DFT results

compound	symmetry	case	theory	remark	ΔE_sub [eV]
monoclinic gallium aluminum nitride (Ga₂AlN₃)	Cc, #9	carbon-on-nitrogen substitution (C_N) (site 2 of 3), 1/24 substitution	LDA	doubtful: it includes the strain energy of another functional's geometry	4.81
4H-zinc(II) sulfide	-	tellurium-on-sulfur substitution (Te_S) (site 1 of 2), 1/16 substitution	AM05	doubtful: it includes the strain energy of another functional's geometry	1.23
BaCa2Mg2In2	R-3m	Pb substituting for In, 1 in 8	PBEsol	-	-0.50
trigonal magnesium niobium oxide (Mg₃Nb₆O₁₁)	P-3m1, #164	lithium-on-magnesium substitution (Li_Mg) (4-fold site), 1/9 substitution	HSE06	doubtful: it includes the strain energy of another functional's geometry	1.35
KHBr2	I4/mcm	S substituting for Br, 1 in 16	WC	-	2.48
Mg2WRh3	P4/mmm	Zn substituting for Mg, 1 in 8	vdW-DF3-opt1	doubtful: it includes the strain energy of another functional's geometry	0.02
kesterite Cu2ZnGeS4	I-4	Ga substituting for Cu (site 1 of 2), 1 in 8	optB88-vdW	doubtful	0.71
MgLaSn	P-62m	Zr substituting for La, 1 in 9	HSE06	-	1.55
hexagonal aluminum diboride	P6/mmm, #191	oxygen-on-boron substitution (O_B), 1/36 substitution	LDA	doubtful: it includes the strain energy of another functional's geometry	-0.52
orthorhombic silver tetrathiophosphate	Pmn2₁, #31	silicon-on-sulfur substitution (Si_S) (site 2 of 3), 1/16 substitution	r2SCAN	-	2.31
triclinic In₃Ga₃P₂As₄	P1, #1	sulfur-on-arsenic substitution (S_As) (site 3 of 4), 1/8 substitution	MS0	doubtful: it includes the strain energy of another functional's geometry	-0.01
trigonal Ga₂Al₄AsSb₅	P3m1, #156	silicon-on-aluminum substitution (Si_Al) (site 2 of 4), 1/16 substitution	r2SCAN	-	1.69
orthorhombic SrCuO₂	-	zirconium-on-copper substitution (Zr_Cu), 1/8 substitution	r2SCAN	-	-4.83
BaSi2	P6/mmm	Pd substituting for Si, 1 in 24	r2SCAN-L	doubtful: it includes the strain energy of another functional's geometry	-2.06
orthorhombic In₃AlAsSb₃	Amm2, #38	sulfur-on-arsenic substitution (S_As), 1/4 substitution	r2SCAN	-	0.06
trigonal hafnium rhodium germanide (HfRhGe)	P31m, #157	gallium-on-germanium substitution (Ga_Ge) (next to 3 Hf and 6 Rh), 1/9 substitution	OFR2	doubtful: it includes the strain energy of another functional's geometry	-0.01
tetragonal titanium tantalum nitride (Ti₄TaN₄)	I4/m, #87	tungsten-on-titanium substitution (W_Ti), 1/16 substitution	SCAN+rVV10	doubtful: it includes the strain energy of another functional's geometry	3.14
monoclinic Pt₄S₄SeTe₃	Cm, #8	bromine-on-sulfur substitution (Br_S) (site 1 of 3), 1/12 substitution	HSE06	doubtful: it includes the strain energy of another functional's geometry	0.87
trigonal barium calcium rhodium oxide (Ba₃CaRh₂O₉)	P-3m1, #164	aluminum-on-rhodium substitution (Al_Rh), 1/4 substitution	HSE06	doubtful: the cell isn't fully relaxed	-3.97
monoclinic Sn₂GeSi₃N₈	C2/m, #12	indium-on-silicon substitution (In_Si) (6-fold site), 1/6 substitution	SevenNet-0 (machine-learned potential)	-	2.83
orthorhombic calcium rhodium nickel antimonide (Ca₂RhNi₃Sb₄)	C222, #21	iron-on-nickel substitution (Fe_Ni) (4-fold site), 1/9 substitution	HSE06	-	0.45
D022 niobium trialuminide	-	germanium-on-aluminum substitution (Ge_Al) (site 2 of 2), 1/27 substitution	r2SCAN	-	0.71
orthorhombic gallium bismuth oxide (GaBiO₄)	Cmmm, #65	nitrogen-on-oxygen substitution (N_O) (next to 1 Bi and 2 Ga), 1/16 substitution	MACE-MPA-0 (machine-learned potential)	-	4.16
monoclinic V₂Sn₂S₅Se₃	Pm, #6	chlorine-on-selenium substitution (Cl_Se) (site 2 of 3), 1/6 substitution	vdW-DF2	doubtful: it includes the strain energy of another functional's geometry	-1.60
Nb3Au2	I4/mmm	Pt substituting for Au, 1 in 10	PBEsol	-	-0.58
orthorhombic K₂BC₃N₃	Fdd2, #43	phosphorus-on-nitrogen substitution (P_N) (5-fold site), 1/12 substitution	r2SCAN	-	2.05
hexagonal rubidium potassium arsenide (Rb₂KAs)	P6₃/mmc, #194	phosphorus-on-arsenic substitution (P_As), 1/8 substitution	r2SCAN+SOC	-	0.49
MnAl5	P21/m	Pb substituting for Al (site 4 of 4), 1 in 30	HSE06	-	1.23
Sc5RhAg4	P4/mmm	Hf substituting for Sc (next to 8 Ag), 1 in 20	PBEsol	-	0.80
tetragonal Mg₃La₄Y intermetallic	P4/mmm, #123	barium-on-lanthanum substitution (Ba_La) (13-fold site), 1/16 substitution	r2SCAN	-	0.56
rhombohedral titanium tantalum carbide (TiTa₅C₃)	R3, #146	zirconium-on-tantalum substitution (Zr_Ta) (site 2 of 3), 1/20 substitution	r2SCAN	-	0.45
trigonal magnesium zinc sulfide (Mg₃Zn₅S₈)	P3m1, #156	nitrogen-on-sulfur substitution (N_S) (site 5 of 8), 1/24 substitution	r2SCAN	doubtful	3.67